compound	symmetry	system	method	work function [eV]
AuBaGa2(0 0 1) slab	Cmcm	10.8 Å film	r2SCAN meta-GGA	3.10
Ag3La4Sn(1 0 0) slab	I4/mmm	5.4 Å film	r2SCAN+SOC	2.84
MgY3Ir2	P4/mmm	(110) surface, 9.8 Å film	r2SCAN meta-GGA	3.43
AgAuNi2Sn4(0 1 0) slab	C2/m	6.1 Å film	r2SCAN meta-GGA	4.30
Ti2CO	I41/amd	(110) surface, 4.5 Å film	SCAN+rVV10	3.29
Rh3Ta(0001) slab	P63/mmc	8.8 Å film	DFT (PBEsol)	5.06
Ag2In3Sn2(1 1 0) slab	C2/m	8.4 Å film	SG4	3.93
AgAlLaY(1 1 0) slab	F-43m	10.4 Å film	DFT-LDA	3.38
HfNb2Sn(1 0 0) slab	P21/m	12.7 Å film	HSE12	3.86
Rh3W2Zn(1 1 0) slab	P4/mmm	5.9 Å film	r2SCAN meta-GGA	4.71
MoRh4	I4/m	(110) surface, 4.3 Å film	HSE12	4.03
FeNi3(0001) slab	P63/mmc	4.0 Å film	r2SCAN+rVV10	5.04
As2Au4Ba	-	slab cut parallel to the (100) plane, about 12 Å thick (on the ordered crystal's own axes)	DFT (PBEsol)	3.74
La2AgSi3	P-6m2	(11-20) surface, 8.4 Å film	MVS	3.64
Hf5N4(1 0 1) slab	I4/m	11.5 Å film	mTASK	2.53
GaMgPd	-	slab cut parallel to the (10-10) plane, about 8 Å thick (on the ordered crystal's own axes), with In for the outermost Ga	DFT (PBEsol)	4.24